{"compound": "Al2Zn3S5Se", "space_group": "R3, No. 146", "method": "r2SCANh", "calculated band gap [eV]": 3.47}
{"compound": "WZnSe4", "space_group": "P2/c, No. 13", "method": "DFT (PBEsol)", "lattice constant a [Å]": 5.635, "lattice constant b [Å]": 7.538, "lattice constant c [Å]": 6.172, "density [g/cm³]": 7.159, "mean distance to the nearest neighbour [Å]": 2.434}
{"compound": "PtCo3Fe2", "space_group": "P-3m1, No. 164", "system": "+2.4% uniaxial strain along [0001]", "method": "WC", "density of states within about 0.2 eV of the Fermi level [states/eV per atom]": 0.856, "spin polarisation near the Fermi level [%]": -42.57, "largest spin moment on one atom [μB]": 2.633}
{"compound": "CoFe3Mn", "space_group": "I4mm, No. 107", "system": "on the lattice of MnFe3Pt", "method": "TASK", "calculated band gap [eV]": 0.00}
{"compound": "ordered Rb1.5K0.5CuSb", "space_group": "Pm, No. 6", "method": "r2SCAN meta-GGA", "volume [Å³ per atom]": 35.4}
{"compound": "Pd8Ru", "space_group": "I4/mmm, No. 139", "method": "PBEsol+SOC", "magnetic moment [μB per atom]": 0.42}
{"compound": "LiNbO3-type magnesium metatitanate", "space_group": "R3c, No. 161", "system": "-1% biaxial strain in the (0001) plane", "method": "r2SCAN+rVV10", "electron effective mass [electron masses]": 1.86}
{"compound": "Cu2Ir7Sr3", "space_group": "R-3m, No. 166", "system": "at 2.5 GPa", "method": "r2SCAN meta-GGA", "remark": "doubtful", "density of states within about 0.4 eV of the Fermi level [states/eV per atom]": 0.886}
{"compound": "NaRbGeF6", "space_group": "P312, No. 149", "method": "DFT (PBEsol)", "elastic constant C33 [GPa]": 28.18, "elastic constant C44 [GPa]": 12.78, "Poisson's ratio (Hill average)": 0.312, "longitudinal speed of sound in a polycrystal [km/s]": 3.501, "transverse speed of sound in a polycrystal [km/s]": 1.829, "elastic Debye temperature [K]": 235.3}
{"compound": "C4H6Cl10Ge4", "space_group": "P-1", "system": "-1% uniaxial strain along [010]", "method": "HISS", "calculated smallest direct gap [eV]": 6.011}
{"compound": "SnGe5Se5Te", "space_group": "P2/m, No. 10", "system": "at 3 GPa", "method": "DFT (PBEsol)", "reflectance at 589 nm [%]": 77.05, "refractive index at 589 nm": 3.550, "extinction coefficient at 589 nm": 6.416, "refractive index at 193 nm": 1.468, "extinction coefficient at 193 nm": 1.834}
{"compound": "TiSnBr6", "space_group": "Fm-3m, No. 225", "method": "SevenNet-0 (machine-learned potential)", "remark": "without LO-TO splitting", "highest zone-center phonon [cm⁻¹]": 197}
{"compound": "PtHf3S8", "space_group": "P-3m1, No. 164", "method": "rev-vdW-DF2", "formation energy [eV per atom]": -1.42}
{"compound": "SnCoPtMn", "space_group": "F-43m, No. 216", "method": "r2SCAN meta-GGA", "volume [Å³ per atom]": 15.4}
{"compound": "Al3In4P6As", "space_group": "R3m, No. 160", "method": "r2SCAN meta-GGA", "electron effective mass [electron masses]": 0.39}
{"compound": "GeBr3", "space_group": "R-3", "system": "on the lattice of GeI3", "method": "HSE06+D3", "calculated smallest direct gap [eV]": 3.902}